Simulation summary

Sn₃HfS₈ [C2/m] ((100) biaxial strain, ε = +0.5%) was studied in r2SCAN+D3(BJ), where its hole mass (harmonic mean over directions) equals 0.730 m_e, its energy relative to the unstrained cell equals 0.523 meV/atom and its mean in-plane stress, positive in tension equals 0.797 GPa. Within revPBE, a sheet of ordered W₀.₅Mo₀.₅Se₂ is found to have a hole mass (harmonic mean over directions) of 0.538 m_e. CdZnTiSe4 [I-4] (-1.5% biaxial strain in the (001) plane) was studied in DFT (PBEsol), where its hole mass (harmonic mean over directions) equals 0.662 m_e, its energy relative to the unstrained cell equals 2.105 meV/atom and its mean in-plane stress, positive in tension equals -0.819 GPa. ordered Sc₀.₅In₀.₂₅Al₀.₂₅N [Pmmm] (external pressure of 20 GPa) was studied in DFT (PBEsol), where its hole mass (harmonic mean over directions) equals 0.451 m_e. ordered In₀.₅Ga₀.₅N [P3m1] (shear strain of +3.6% between the [0001] and [11̄00] directions) was studied in PW91, where its hole mass (harmonic mean over directions) equals 0.164 m_e. Within r2SCAN+rVV10, KLaTi2O6 [Amm2] (remark: doubtful) is found to have a hole mass (harmonic mean over directions) of 1.253 m_e. Within optB86b-vdW, ZnHgSiSe₂S₂ [P4̄] (+3% biaxial strain parallel to (110), zero out-of-plane strain) is found to have a hole mass (harmonic mean over directions) of 0.627 m_e. Within DFT (PBE), Sr2BiAsO6 [I4/m] (-1.5% biaxial strain in the (001) plane) (remark: doubtful) is found to have a hole mass (harmonic mean over directions) of 1.095 m_e. Within DFT-LDA, BiBa₃NaO₆ [R3̄c] (uniaxially strained by +2% along [11̄00], zero transverse strain) (remark: doubtful) is found to have a hole mass (harmonic mean over directions) of 1.952 m_e. Within DFT (PBEsol), Sc3InN4 [R-3m] (+3.6% uniaxial strain along [1-100]) is found to have a hole mass (harmonic mean over directions) of 0.393 m_e. Zr₂SnCaO₆ [P4/mmm] was studied in PW91 (remark: doubtful), where its hole mass (harmonic mean over directions) equals 1.562 m_e. Within GLLB-SC, ordered Sn₀.₅Si₀.₅C [R3m] is found to have a hole mass (harmonic mean over directions) of 0.383 m_e. cubic InAgCs₂Cl₆ ((001) biaxial strain, ε = +3%) was studied in DFT (PBE) (remark: doubtful), where its hole mass (harmonic mean over directions) equals 1.196 m_e. Within DFT (PBEsol), LaYAl2O6 [I-42m] is found to have a hole mass (harmonic mean over directions) of 1.054 m_e. A sheet of GaSe was studied in DFT-LDA (remark: doubtful), where its hole mass (harmonic mean over directions) equals 3.098 m_e. Ba2ZrTiO6 [P4/mmm] was studied in rev-vdW-DF2 (remark: doubtful), where its hole mass (harmonic mean over directions) equals 1.184 m_e. A sheet of GeBi2Te4 was studied in r2SCAN meta-GGA, where its hole mass (harmonic mean over directions) equals 0.487 m_e. Within mBJ, ordered SrHf₀.₅Ti₀.₅O₃ [Pmm2] (remark: doubtful) is found to have a hole mass (harmonic mean over directions) of 1.473 m_e. ordered Hf₀.₅Zr₀.₂₅Ti₀.₂₅O₂ [P4̄2m] was studied in DFT (PBEsol) (remark: doubtful), where its hole mass (harmonic mean over directions) equals 2.281 m_e. Within DFT (PBE), ordered Hf₀.₂₅Ti₀.₇₅O₂ [Cm] ((001) biaxial strain, ε = +2.4%) is found to have a hole mass (harmonic mean over directions) of 1.402 m_e. Within DFT (PBE), ordered In₀.₂₅Ga₀.₇₅P [R3m] (-1.2% [11̄00] uniaxial strain) is found to have a hole mass (harmonic mean over directions) of 0.215 m_e, an energy relative to the unstrained cell of 1.162 meV/atom and a uniaxial stress, positive in tension of -1.380 GPa. alpha-PbO2-type TiO₂ was studied in LAK, where its hole mass (harmonic mean over directions) equals 1.133 m_e. In the lab, TiO2 (anatase, I41/amd) shows a hole mass of 0.8 m_e (298 K). Within PBE+D3(BJ), ordered CdI₁.₅Cl₀.₅ [R3̄m] ((0001) biaxial strain, ε = +0.8%) (remark: doubtful) is found to have a hole mass (harmonic mean over directions) of 0.673 m_e. BiAsSe₂Te [R3m] was studied in r2SCAN+D3(BJ), where its hole mass (harmonic mean over directions) equals 0.154 m_e.